Simulation summary

Calculations on the (101) surface plane of Sn2Co in I4/mcm (6.2 Å thick film) with DFT-PBE yield a work function of 4.23 eV.
With GFN1-xTB (tight binding), we obtain for GaIn2P2As in I-4m2 a volume of 25.2 Å³ per atom.
Calculations on the (010) surface plane of Cd3SSeTe in Imm2 (8.9 Å thick film) with DFT-PBE yield a mean distance to the nearest neighbour of 2.620 Å, a distance between the film's outermost nuclei of 7.226 Å and a shortest distance between two atoms of 2.510 Å.
Calculations on a Ga-on-Si substitution (Ga_Si) in Al2SrSi2 in P-3m1 (1 out of 12) with DFT-PBEsol yield a lattice constant a of 4.175 Å, a lattice constant c of 7.374 Å and a change in volume per atom of 0.473 %.
Calculations on the (100) surface plane of Ni3Fe2 in C2/m (7.1 Å thick film) with DFT-PBEsol yield a mean distance to the nearest neighbour of 2.395 Å, a distance between the film's outermost nuclei of 6.164 Å and a shortest distance between two atoms of 2.369 Å.
Calculations on ZrTaS4 in P2/m with PET-MAD-S 1.6 (machine-learned potential) (remark: doubtful: it includes the strain energy of another functional's geometry) yield a formation energy of -1.47 eV per atom.
Calculations on an Al-on-Si substitution (Al_Si) in β-SiC (1 out of 16) with DFT-r2SCAN yield a computed widest gap near the Fermi level of 1.713 eV and a computed gap between filled and empty levels of 0.000 eV. In experiments on undoped SiC (3C, F-43m), the band gap is 2.3 eV (indirect).
With DFT-PBE, we obtain for Pd2GeSi in Pmn21 a lattice constant a of 3.469 Å, a lattice constant b of 5.814 Å, a lattice constant c of 6.272 Å, a density of 8.231 g/cm³, a mean distance to the nearest neighbour of 2.495 Å and a shortest distance between two atoms of 2.450 Å.
Calculations on a Nb-on-W substitution (Nb_W) in MoWO6 in P4mm (1 out of 4) with BLYP (remark: doubtful) yield a net spin moment of the cell of 0.001 μB and a largest spin moment on one atom of 0.000 μB.
With DFT-PBEsol, we obtain for the (110) surface plane of AlCuCo in I4mm (8.0 Å thick film) a density of states within about 0.2 eV of the Fermi level of 0.800 states/eV per atom.
Calculations on the (11-20) surface plane of In3NPAs in P3m1 (8.0 Å thick film) with DFT-PBE yield an electron affinity of 4.48 eV.
With vdW-DF, we obtain for Ga3InSe2S2 in P3m1 a computed widest gap near the Fermi level of 0.831 eV and a computed gap between filled and empty levels of 0.831 eV.
Calculations on Sb substituting for Te in Mo2SSe2Te in P3m1 (1 in 4) with PBE+D3(BJ) yield a lattice constant a of 3.299 Å, a lattice constant c of 12.68 Å, a mean distance from the doped site to its 3 nearest neighbours of 2.775 Å and a change in volume per atom of -0.471 %.
With DFT-PBEsol, we obtain for corundum V2O3 in R-3c (remark: doubtful) a density of states within about 0.2 eV of the Fermi level of 0.267 states/eV per atom and a spin polarisation near the Fermi level of 27.63 %.
With SevenNet-l3i5 (machine-learned potential), we obtain for ZrO2 in Pca21 a formation energy of -3.32 eV per atom. Experiment gives ZrO2 (monoclinic, P21/c) a formation enthalpy of -258.1 kcal/mol.
Calculations on Mg2CaAsN in C2/m with PET-MAD-S 1.6 (machine-learned potential) yield a bulk modulus of 53 GPa.
Calculations on a Sn-on-In substitution (Sn_In) (site 1 of 2) in AlGa2In2As5 in Cm (1 out of 6) with DFT-PBEsol yield a lattice constant a of 7.196 Å, a lattice constant b of 4.149 Å, a lattice constant c of 17.03 Å, a mean distance from the doped site to its 4 nearest neighbours of 2.621 Å and a change in volume per atom of 0.831 %.
Calculations on 3R-MoSe2 with PBE0@PBE yield a computed smallest direct gap of 2.680 eV. As measured, MoSe2 (P63/mmc) has a smallest direct gap of 1.42 eV (bulk).
Calculations on ZnHgS2 in P3m1 with PET-MAD-S 1.6 (machine-learned potential) yield a bulk modulus of 63 GPa.
With DFT-PBEsol, we obtain for the (010) surface plane of HfTiCrN3 in Imm2 (6.5 Å thick film) a density of states within about 0.2 eV of the Fermi level of 0.352 states/eV per atom, a spin polarisation near the Fermi level of 5.93 % and a largest spin moment on one atom of 2.559 μB.
Calculations on an atomically thin sheet of MoWSe3Te in Pmc21 (2-layer slab) with PBE+D3(BJ) yield a cleavage energy of 0.60 J/m².
Calculations on a (100)-oriented film of ZnNaSb (ca. 9 Å thick, outermost zinc exchanged for mercury) with HSEsol yield an ionization potential of 3.70 eV.
Calculations on the (100) surface plane of SiGe in Pmma (H-terminated 7.9 Å slab) with DFT-PBE yield a distance between the film's outermost nuclei other than H of 5.941 Å and a shortest distance between two atoms other than H of 2.359 Å.
Calculations on the (110) surface of chalcopyrite CdGeAs2 in I-42d (4.2 Å film) with DFT-PBE yield a computed band gap of 0.97 eV. In the lab, bulk CdGeAs2 (I-42d) shows a band gap of 0.53 eV.